When Ba2FeIr3O12 (#166) is calculated with r²SCAN, the EFG Vzz (Ba) is -1.95 ×10²¹ V/m², the EFG asymmetry parameter η at the Ba site is 0.00, the absolute value of the nuclear quadrupole coupling constant of barium is 11.1 MHz, the max. NQR freq. (Ba) is 5.55 MHz, the EFG Vzz (Fe) is 1.89 ×10²¹ V/m² and the EFG asymmetry parameter η at the Fe site is 0.00.

We ran r²SCAN on NaMg4As3 (#166) and found that its dNN(Mg–As) is 2.56 Å and its dNN(Na–As) is 3.16 Å.

When Y2ZrN3 (P-3m1) is calculated with r²SCAN, the C11 is 390 GPa, the C12 is 101 GPa, the C13 is 105 GPa, the C33 is 397 GPa, the C44 is 152 GPa and the C14 is 8.8 GPa.

We ran r²SCAN+rVV10 on RbMgBi (#129) and found that its E_hull is 0.0 meV/atom, its atomization energy per atom is 2.35 eV atom⁻¹, its mass per unit volume is 5.02 g/cc and its heat of formation with spin-orbit effects included is -0.596 eV atom⁻¹.

When ZrAuGe (#62) is calculated with r²SCAN, the ρλ along the worst axis is 29.8 ×10⁻¹⁶ Ω m².

When CaFe2Al (#51) is calculated with r²SCAN, the energy width ΔE of the hyperbolic window is 0.00 eV and the mean imaginary part of the interband dielectric function from 800 to 2500 nm is 32.

We ran r²SCAN+rVV10 on Ca8Sb5S (#82) and found that its density of states at the Fermi level is 0.46 per eV per atom.

We ran r²SCAN on La5Zr3N8 (#166) and found that its C11 is 297 GPa, its C12 is 93.6 GPa, its C13 is 112 GPa, its C33 is 321 GPa, its C44 is 101 GPa and its C14 is -6.8 GPa.

When Pd5Pt2Ag2 (#2) is calculated with r²SCAN, the μ_0M_s is 0.15 T and the spin polarization of the density of states at the Fermi level is -37 %.

When Y2NiPt3Al2 (P3m1) is calculated with r²SCAN, the Fermi-level DOS projected onto Y 4d orbitals (per eV per Y atom) is 0.62, the Fermi-level DOS projected onto Ni 3d orbitals (per eV per Ni atom) is 0.43, the Fermi-level DOS projected onto Pt 5d orbitals (per eV per Pt atom) is 0.15 and the Fermi-level DOS projected onto Al 3p orbitals (per eV per Al atom) is 0.60.

We ran r²SCAN on WNi4Pt3 (#12) and found that its density of states at the Fermi level is 0.74 per eV per atom.

When C34H28CoN4O10 (#2) is calculated with r²SCAN+rVV10, the me* is 6.60 m0.

We ran r²SCAN on KCu4Sb2 (#166) and found that its ωp is 4.24 eV, its root mean square (RMS) electron velocity on the Fermi surface is 7.69 ×10⁵ m/s, its bulk resistivity × electron mean free path is 22.8 ×10⁻¹⁶ Ω m², its smallest intraband plasma frequency is 0.33 eV, its largest intraband plasma frequency is 5.19 eV and its product of bulk resistivity and mean free path (ρ0λ) along the optimal axis is 15.3 ×10⁻¹⁶ Ω m².

When NbMo4 (#12) is calculated with r²SCAN, the ρλ along the worst axis is 7.84 ×10⁻¹⁶ Ω m².

We ran r²SCAN on CeIrPtSi2 (#129) and found that its occupation n_5d per Ce atom is 2.4, its band center ε_5d − EF of occupied Ce states is -3.08 eV, its occupation n_4f per Ce atom is 1.1, its band center ε_4f − EF of occupied Ce states is -0.57 eV, its occupation n_5d per Ir atom is 8.0 and its band center ε_5d − EF of occupied Ir states is -3.58 eV.

When Sr2AgZn4Al3 (P-4m2) is calculated with r²SCAN, the ωp is 5.14 eV, the root mean square (RMS) electron velocity on the Fermi surface is 6.96 ×10⁵ m/s, the bulk resistivity × electron mean free path is 14.3 ×10⁻¹⁶ Ω m², the smallest intraband plasma frequency is 4.50 eV, the largest intraband plasma frequency is 5.43 eV and the product of bulk resistivity and mean free path (ρ0λ) along the optimal axis is 12.7 ×10⁻¹⁶ Ω m².

When SrPd2CuGa4 (#166) is calculated with r²SCAN, the ωp is 5.89 eV, the root mean square (RMS) electron velocity on the Fermi surface is 8.46 ×10⁵ m/s, the bulk resistivity × electron mean free path is 12.6 ×10⁻¹⁶ Ω m², the smallest intraband plasma frequency is 3.15 eV, the largest intraband plasma frequency is 6.86 eV and the product of bulk resistivity and mean free path (ρ0λ) along the optimal axis is 9.62 ×10⁻¹⁶ Ω m².

We ran r²SCAN on BaIr4Ga6 (#187) and found that its calculated bandgap is 0.00 eV.

When BaNp2F11 (#46) is calculated with r²SCAN+U, the E_hull is 11 meV/atom and the mass per unit volume is 4.91 g/cc.

We ran r²SCAN on Ba2Pt6SiP (#166) and found that its unscreened free-carrier plasma energy ħω_p is 3.53 eV, its lowest principal unscreened plasma frequency is 2.16 eV, its ħω of the lowest plasmon is 11.96 eV, its absorptance averaged over the solar spectrum in the opaque limit is 48 %, its luminous transmittance of a 10 nm thick film is 28 % and its energy width ΔE of the hyperbolic window is 0.00 eV.

We ran r²SCAN on Ta2O5 (Cm) and found that its C11 is 298 GPa, its C12 is 105 GPa, its C13 is 82.1 GPa, its C22 is 253 GPa, its C23 is 66.6 GPa and its C33 is 290 GPa.

When CoRu3Ir12 (#123) is calculated with r²SCAN, the E_f is -0.03 eV atom⁻¹.

When C4H7ClN2Na2O4S (Imma) is calculated with r²SCAN+rVV10, the occupation n_2p per C atom is 2.3, the centre of gravity of the occupied C 2p states with respect to the top of the valence band is -6.26 eV, the occupation n_2p per O atom is 4.9, the centre of gravity of the occupied O 2p states with respect to the top of the valence band is -4.24 eV, the occupation n_2p per N atom is 3.7 and the centre of gravity of the occupied N 2p states with respect to the top of the valence band is -6.94 eV.

When Na3Ni5O10 (P-1) is calculated with r²SCAN+U shifted to the HSE06 gap, the RI (long-wavelength limit) is 2.42, the electronic contribution to the dielectric constant is 5.87, the index of refraction n for 589 nm light is 2.75, the birefringence Δn at long wavelengths is 0.527, the refractive-index anisotropy at 589 nm is 0.811 and the E_onset (direct absorption, α = 1/μm) is 2.19 eV.

We ran r²SCAN on Rb2BaPa2O7 (#139) and found that its mean Bader basin volume V_Bader of Rb is 27.1 Å^3, its mean Bader basin volume V_Bader of Ba is 23.6 Å^3, its mean Bader basin volume V_Bader of Pa is 15.7 Å^3 and its mean Bader basin volume V_Bader of O is 16.4 Å^3.

When Ca5La (Amm2) is calculated with r²SCAN, the shortest Ca–Ca distance is 3.87 Å and the shortest La–La distance is 3.87 Å.

When Rb3NpV2Se6 (#12) is calculated with r²SCAN+rVV10, the occupation n_4p per Rb atom is 6.0, the band center ε_4p − EF of occupied Rb states is -11.70 eV, the occupation n_6d per Np atom is 2.3, the occupation n_5f per Np atom is 4.0, the band center ε_5f − EF of occupied Np states is -0.93 eV and the occupation n_3d per V atom is 3.6.

We ran r²SCAN on PbWO3(SeO3) (#2) and found that its atomic volume is 14.8 Å^3/atom.

We ran r²SCAN+rVV10 on Tl2NpBr6 (#162) and found that its density of states effective mass for electrons is 15 m0, its effective conduction band density of states (300 K) is 1.5e+21 cm^-3, its E(next same-spin CB) − E(lowest CB) is 0.00 eV, its absolute energy difference between the majority- and minority-spin conduction band edges is 0.58 eV, its effective mass (holes) is 0.88 m0 and its DOS effective mass m*_DOS (holes) is 0.59 m0.

We ran r²SCAN on LaMn2Ge2 (#139) and found that its average partial charge on lanthanum by Bader partitioning is 1.50 e, its average partial charge on manganese by Bader partitioning is 0.44 e and its average partial charge on germanium by Bader partitioning is -1.20 e.

We ran r²SCAN on lithium dititanate (#12) and found that its calculated bandgap is 3.81 eV.

We ran r²SCAN on tellurium(VI) oxide (#33) and found that its valence-band separation Ev1 − Ev2 is 0.00 eV.